With harmonic transition-state theory on rev-vdW-DF2, we obtain for SiH2Cl2(ads) → SiHCl2(ads) + H(ads) on the Mo(321) surface (remark: this method missed its lab check on barriers; it probably has a faster way to split; the saddle is mainly another motion than the bond's breaking; further bonds break past the saddle) a log10(kf/s⁻¹) at 200 °C of 12.7, a log10(kf/s⁻¹) at 300 °C of 12.7, a log10(kf/s⁻¹) at 400 °C of 12.7, a log10 of the backward rate constant in site⁻¹ s⁻¹ at 300 °C and unit coverages of -11.8 and a log10 of the fraction of gas-phase collisions with the surface that lead to reaction at 300 °C of 0.0.

Calculations on the reaction Ru(EtCp)2 → C14H17Ru* + H* (by C-H scission; Ru(EtCp)2 = bis(ethylcyclopentadienyl)ruthenium) at a full inhibitor layer of hexamethyldisilazane (bound by SiMe3(NHSiMe3) → Si2C6H18N* + ½ H2; 1.9 per nm²) on bare Ru(0001) (1.57 nm² cell, gas at 10 Pa) with transition-state theory on optB88-vdW//r²SCAN+rVV10 (remark: not checked against measurements; assumes that the H is carried off; with estimated vibrations) yield a log10 of the net rate per site in s⁻¹ at 150 °C, ignoring competing reactions of -3.2, a log10 of the net rate per site in s⁻¹ at 250 °C, ignoring competing reactions of -2.9 and a log10 of the net rate per site in s⁻¹ at 350 °C, ignoring competing reactions of -2.6.

With HSE06 on r²SCAN geometries, we obtain for an extra Na atom in amorphous Na2Si2O5 (charge +1, mean over cells) (remark: not checked against measurements; a learned potential made the glass) a migration barrier over 10 Å from the lowest-energy site of 0.94 eV.

Calculations on chromium replacing silicon in sinoite (N2OSi2) with DFT (r2SCAN) yield a r_min(Cr–O), charge state q = -2 of 1.91 angstrom, an off-center distance of the Cr dopant, charge state -2 of 0.33 angstrom, a r_min(Cr–N), charge state q = -3 of 1.98 angstrom, an off-center distance of the Cr dopant, charge state -3 of 0.50 angstrom, a r_min(Cr–O), charge state q = -4 of 2.02 angstrom and an off-center distance of the Cr dopant, charge state -4 of 0.61 angstrom.

With ωB97M-V/SMD//B3LYP-D4, we obtain for the aqueous cleavage of the Si-N bond of Si(SiH3)(NH2)2-NHSiH3 (a cluster model of silicon-rich nitride) by OH⁻ (3 additional explicit water molecules, 1 M etchant, associative mechanism) (remark: this method missed its lab check) a relative Gibbs energy of the pre-reactive complex (25 °C, separated reactants as zero) of 34.1 kJ/mol, a first transition-state free energy referenced to the reactants at infinite separation (silicon–oxygen bond formation, 25 °C) of 49.2 kJ/mol, a ΔG of the adduct intermediate with respect to the separate reactants at 25 °C of 20.3 kJ/mol, a Gibbs free energy of TS2 (Si–N bond cleavage with H transfer) relative to the separated reactants at 25 °C of 50.5 kJ/mol and a relative free energy of the product complex (PC) at 25 °C, with the sum of the isolated reactants set to zero of -23.1 kJ/mol.

Calculations on the gas-phase dissociative electron attachment e⁻ + EtCOOH → CH3CH2CO2 + H⁻ (parent molecule: propionic acid) with r²SCAN-D4//ωB97X-D3(BJ) (remark: not checked against measurements) yield a 0 K thermochemical threshold energy of 3.59 eV.

Calculations on a Zn atom (bonded to 4 O; 3.97 Å from the defect) at an O vacancy (charge 0; the missing O was bonded to 2 Ga and 1 Zn; nearest metals Ga at 1.5 Å, Ga at 1.6 Å, Zn at 2.0 Å, Zn at 2.7 Å and Zn at 3.6 Å) in amorphous Ga-Zn oxide (Ga:Zn = 1:2) with HSE06 on r²SCAN geometries (remark: such values missed their lab check; a learned potential made the glass) yield a ⁶⁷Zn quadrupole coupling constant (C_Q) of 23.9 MHz.

Calculations on SiO2 [P3121] (α-quartz structure, in tension along [0001], other stresses relaxed) with DFT (r2SCAN) (remark: past the peak, where the crystal may have given way; past the first instability in r2SCAN) yield a d(Si–O) of the most stretched bond at tensile strain ε = 48.8% of 1.878 angstrom.

Calculations on carbon replacing arsenic in zinc blende AlAs (1×10²⁰ cm⁻³ of defects in the -1 charge state, neglecting phonon-carrier scattering) with HSE06 (partly with r²SCAN force constants) + T-matrix and Boltzmann transport (remark: the same calculation in r2SCAN missed its lab check on dopants that give free carriers; the defect's scattering is probably a little low) yield a lattice thermal conductivity at room temperature with a boundary scattering length of 20 nm of 6.88 W/(m·K), a lattice thermal conductivity at room temperature with a boundary scattering length of 100 nm of 15.0 W/(m·K) and a lattice thermal conductivity at room temperature with a boundary scattering length of 1000 nm of 30.7 W/(m·K).

With rev-vdW-DF2//r²SCAN+rVV10, we obtain for the etch step (*Si)2(*SiH)SiBr + H2O(g) → (*Si)2SiBr(OH) + *SiH2 (H2O breaking the Si-Si dimer bond) on Si(100)-(2×1), with one H on each dimer atom (1.18 nm² cell) (remark: not checked against measurements) an adsorption energy E_ads before reaction (negative = exothermic) of -0.26 eV and an energy of the product state with respect to the non-interacting reactants of -0.69 eV.

With ωB97M-V//r²SCAN+rVV10, we obtain for the etch reaction 1/2 In2O3(s) + 3 HCl(g) + 2 NH3(g) → InCl3(NH3)2(g) + 1.5 H2O(g) of bulk In2O3 [Ia-3] (remark: only r2SCAN+rVV10 has a lab check's verdict) an overall reaction energy, normalised to the number of atoms removed of -2.41 eV.

Calculations on wurtzite Ga0.75Sc0.25N with B on 2.08% of the cation sites (stress-free, one quasi-random Ga35Sc12BN48 cell) with r²SCAN+rVV10 yield a mean Born effective charge of nitrogen at right angles to the c axis of -2.77 e and an average Born effective charge of N along the c axis of -2.92 e.

With r²SCAN+rVV10, we obtain for the removal of one surface atom as Al(g) on initially unpassivated aluminum (110) surface with oxygen adsorbed to an areal density of 6.7 atoms/nm² (in-plane supercell area: 0.90 nm2) (remark: not checked against measurements; a rebuilt layer, which a real surface needn't reach; an upper bound) a removal energy at the easiest site found, with any ligands taken from the surface of 4.61 eV.

With DFT (r2SCAN), we obtain for a Zn atom (bonded to 4 O; 3.56 Å from the defect) at interstitial H (charge -1; as H on metal; nearest metals Ga at 1.5 Å, Ga at 2.5 Å, Ga at 2.6 Å, Zn at 3.2 Å and Ga at 3.4 Å) in low-density amorphous InGaZnO4 (5.53 g/cm³) (remark: such values missed their lab check; a learned potential made the glass; usually not the lowest form at this charge; includes a lasting rearrangement of the glass) a ⁶⁷Zn quadrupole coupling constant (C_Q) of -19.0 MHz and an asymmetry ηQ of the quadrupole coupling tensor of 0.85.

Calculations on the band of the skeletal bend at Hf bonded to five O (mixed with the Hf-O stretch of O bonded to C and two Hf; the lower in wavenumber of 2 such; 2 modes per cell) at the reacting site after the step O-H* + Hf(OMe)4 → O-Hf(OMe)3* + MeOH on hydroxylated m-HfO2(-111) (2.3 terminal OH and 2.3 μ-OH per nm²) (slab model with a cell area of 1.3 nm²) with rev-vdW-DF2 (remark: such values missed their lab check in r2SCAN+rVV10; the product may have lower forms; less sure, as it couples to atoms that were held) yield an intensity-weighted centroid of the harmonic frequencies of 325 cm⁻¹.

Calculations on cleavage of the GeCl2(NiPr2)–Cl bond in gas-phase GeCl3(NiPr2) with PBE0-D3(BJ)//ωB97X-D3(BJ) (remark: not checked against measurements) yield a BDE at 0 K of 3.70 eV.